According to r2SCAN+rVV10//rev-vdW-DF2, O transfer to the surface (WO2Cl2* → WOCl2* + O*) on the Si-terminated (112) slab of tetragonal WSi2 with a preadsorbed W layer of 18.5 atoms nm⁻² (surface cell area 1.24 nm²) (remark: the same calculation in rev-vdW-DF2 missed its lab check on clean surfaces' barriers; the barrier may be too high, as the path starts above the reactants' lowest state; the surface itself rearranges; the layer is metastable; only an estimate, as no saddle converged; the clean surface's value is doubtful; further bonds break past the saddle) has an energy of the transition state less that on the clean surface, both relative to the gas of -5.26 eV.
According to PW6B95-D3(BJ)//ωB97X-D3(BJ), the reactant complex of the gas-phase ligand exchange Ir(CH2CHCHCH2)Cp + AlCl3 → Ir(CH2CHCHCH2)Cl + AlCpCl2 (singlet) (remark: not checked against measurements) has an enthalpy at 298 K relative to the separated reactants of -137.1 kJ/mol.
According to ωB97M-V/SMD//B3LYP-D4, the reaction of the HF2⁻ anion with Sn(OH)3–OSn(OH)3 (model compound for SnO2) that cleaves the Sn–O linkage in water (3 additional explicit water molecules, 1 M etchant, pathway in which the metal first binds the incoming group) (remark: this method missed its lab check; includes the metal's uptake of water; the metal may hold too few waters; forms with a further bridge, which can be much lower, were left out) has a Gibbs energy of the product complex relative to the separated reactants (25 °C) of -134.7 kJ/mol.
According to PBE0-D3(BJ)//ωB97X-D3(BJ), the gas-phase protolysis Al(C2H5)2F + HF → Al(C2H5)F2 + C2H6 (remark: the same calculation in ωB97M-V missed its lab check on activation energies) has an activation enthalpy at 298 K (from separated reactants, singlet path) of -30.5 kJ/mol.